DFT results

Formula	System	Theory	Remark	Mean anion–cation relative displacement [Å]	Average effective charge carried by an anion during switching [e]
Pca2₁ Hf0.5Zr0.5O2 with 12.5% La on cation sites and 6.25% F on anion sites	zero stress, one Hf14Zr14La4O60F4 SQS supercell, coherent switching path through the t-phase	r2SCAN+rVV10	the tetragonal structure is distorted	0.493	-1.83
Pca21-phase Hf0.5Zr0.5O2 doped with 3.12% Y and 3.12% Ga (cation-site basis) and containing 1.56% compensating O vacancies (O-site basis)	zero stress, one Hf15Zr15YGaO63 SQS supercell, coherent switching path through the t-phase	r2SCAN+rVV10	-	0.515	-1.97
polar orthorhombic (Pca21) Hf0.5Zr0.5O2 with Ga on 6.25% of the cation sites and compensating vacancies on 1.56% of the O sites	(001) film at -1% biaxial strain, one quasi-random Hf15Zr15Ga2O63 cell, uniform polarization reversal with the polar and spacer layers swapping roles	r2SCAN+rVV10	-	0.505	-2.00
ZrO2:(Lu,Nb) in the polar Pca2₁ phase, on 12.5% and 12.5% of cation sites respectively	σ = 0, one Zr24Lu4Nb4O64 SQS supercell, coherent polarization reversal with polar/spacer layer exchange	r2SCAN+rVV10	-	0.571	-1.97
Pca2₁ HfO2 with 6.25% Ti on the cation sites	(111)-oriented film at +1% epitaxial strain, biaxial, one Hf30Ti2O64 special quasirandom structure, uniform switching in which polar layers become spacers and vice versa	r2SCAN+rVV10	-	0.537	-1.94
Hf0.5Zr0.5O2:(Lu,Ta) in the polar Pca2₁ phase, on 12.5% and 12.5% of cation sites respectively	σ = 0, one Hf12Zr12Lu4Ta4O64 SQS supercell, coherent polarization reversal with polar/spacer layer exchange	r2SCAN+rVV10	-	0.573	-1.96
polar orthorhombic (Pca21) Hf0.5Zr0.5O2 with Ga on 3.12% of the cation sites and Ta on 3.12% of the cation sites	stress-free, one quasi-random Hf15Zr15GaTaO64 cell, uniform polarization reversal through the tetragonal structure	r2SCAN+rVV10	-	0.551	-1.96
polar orthorhombic (Pca21) ZrO2 with Gd on 3.12% of the cation sites and Nb on 3.12% of the cation sites	stress-free, one quasi-random Zr30GdNbO64 cell, uniform polarization reversal with oxygen crossing the cation planes, through Pbcm	r2SCAN+rVV10	-	0.697	-2.02
ZrO2:(La,Ta) in the polar Pca2₁ phase, on 12.5% and 12.5% of cation sites respectively	σ = 0, one Zr24La4Ta4O64 SQS supercell, coherent polarization reversal with polar/spacer layer exchange	r2SCAN+rVV10	the polar phase is strongly distorted	0.438	-1.97
Pca21-phase HfO2 doped with 6.25% Gd and 3.12% Si (cation-site basis) and containing 1.56% compensating O vacancies (O-site basis)	zero stress, one Hf29Gd2SiO63 SQS supercell, coherent switching path through the t-phase	r2SCAN+rVV10	-	0.492	-1.95
Sc-substituted polar orthorhombic Hf0.5Zr0.5O2 with Sc on 6.25% of cation sites and 1.56% of the O sites vacant to compensate it	(111) thin film, in-plane biaxial strain -2%, one Hf15Zr15Sc2O63 quasirandom supercell, homogeneous ferroelectric switching with the path passing through the tetragonal polymorph	r2SCAN+rVV10	-	0.564	-1.97
Zr-doped wurtzite AlN with Zr on 18.8% of cation sites and charge-compensating vacancies on 6.25% of cation sites	fully relaxed, one Al36Zr9N48 SQS, uniform switching through the layered hexagonal (P6_3/mmc) structure	r2SCAN+rVV10	-	1.031	-2.95
HfO2:(Al,Ta) in the polar Pca2₁ phase, on 3.12% and 3.12% of cation sites respectively	σ = 0, one Hf30AlTaO64 SQS supercell, coherent polarization reversal with polar/spacer layer exchange	r2SCAN+rVV10	-	0.546	-1.95
HfO2:(Y,Nb) in the polar Pca2₁ phase, on 3.12% and 3.12% of cation sites respectively	σ = 0, one Hf30YNbO64 SQS supercell, coherent polarization reversal with polar/spacer layer exchange	r2SCAN+rVV10	-	0.570	-1.95
HfO2:(In,Nb) in the polar Pca2₁ phase, on 12.5% and 12.5% of cation sites respectively	zero stress, one Hf24In4Nb4O64 SQS supercell, coherent switching path through the t-phase	r2SCAN+rVV10	the tetragonal structure is no minimum here, so the path may pass by others	0.568	-1.96
wurtzite-structure GaN containing 16.7 at.% calcium and 16.7 at.% hafnium relative to total cations	fully relaxed, one Ga32Ca8Hf8N48 SQS, uniform switching through the layered hexagonal (P6_3/mmc) structure	r2SCAN+rVV10	-	1.206	-3.04
Mg-substituted polar orthorhombic HfO2 with Mg on 3.12% of cation sites and 1.56% of the O sites vacant to compensate it	zero stress, one Hf31MgO63 SQS supercell, coherent switching path through the t-phase	r2SCAN+rVV10	-	0.541	-1.94
polar orthorhombic (Pca21) HfO2	(001) film at +3% biaxial strain, uniform polarization reversal with the polar and spacer layers swapping roles	r2SCAN+rVV10	-	0.493	-1.81
wurtzite-structure AlN containing 12.5 at.% magnesium and 12.5 at.% hafnium relative to total cations	fully relaxed, one Al36Mg6Hf6N48 SQS, uniform switching through the layered hexagonal (P6_3/mmc) structure	r2SCAN+rVV10	-	1.102	-3.00
layered Sr-doped Pca2₁ HfO2, Sr on 6.25% of cation sites filling adjacent cation planes ⊥ b in turn, with compensating vacancies on 3.12% of O sites	polar–spacer layer exchange pathway, uniform ferroelectric switching in a Hf30Sr2O62 supercell at zero stress	r2SCAN+rVV10	-	0.491	-1.94
Pca2₁ HfO2 with 6.25% Ce on the cation sites	(001)-oriented film at 0% epitaxial strain, biaxial, one Hf30Ce2O64 special quasirandom structure, uniform switching in which polar layers become spacers and vice versa	r2SCAN+rVV10	-	0.558	-1.94
Ca-substituted polar orthorhombic HfO2 with Ca on 3.12% of cation sites and 1.56% of the O sites vacant to compensate it	(111)-oriented film at +1% epitaxial strain, biaxial, one Hf31CaO63 special quasirandom structure, uniform switching in which polar layers become spacers and vice versa	r2SCAN+rVV10	-	0.530	-1.95
Pca21-phase HfO2 doped with 6.25% Gd and 3.12% Ti (cation-site basis) and containing 1.56% compensating O vacancies (O-site basis)	σ = 0, one Hf29Gd2TiO63 SQS supercell, coherent polarization reversal with polar/spacer layer exchange	r2SCAN+rVV10	-	0.542	-1.94
HfO2:(In,Nb) in the polar Pca2₁ phase, on 3.12% and 3.12% of cation sites respectively	zero stress, one Hf30InNbO64 SQS supercell, coherent switching path through the t-phase	r2SCAN+rVV10	-	0.570	-1.95